Simulation summary

compound & case & functional & isotropic on-site force constant of Al [eV/Å²] \\
\hline
zinc-blende GeSi & point defect $\mathrm{Al_{Ge}}$, ordered structure, -1 charge state & r²SCAN & 11.7 \\